MACE-MPA-0+D3(BJ) (machine-learned potential) predicts that rhombohedral ordered K₀.₅Na₀.₅SrBr₃ in R3, no. 146 (remark: without LO-TO splitting) has a highest-frequency Γ mode without LO–TO splitting of 150 cm⁻¹.
DFT-HSE06 gives tetragonal ordered Sn₀.₁₂₅Ge₀.₁₂₅Si₀.₇₅ in P4̄2m, no. 111 (ε_biax = +2.4% in the (001) plane) a calculated lowest direct band-gap energy E_dir of 0.716 eV.
DFT-PBEsol gives orthorhombic ordered Zr₀.₅Ti₁.₅N in Amm2, no. 38 a density of states within about 0.2 eV of the Fermi energy of 0.501 states/eV per atom.
DFT-r2SCAN predicts that Mo2RhNi in Pmmm has a polycrystalline transverse sound velocity of 3.410 km s⁻¹ and a Θ_D (elastic) of 473.0 K.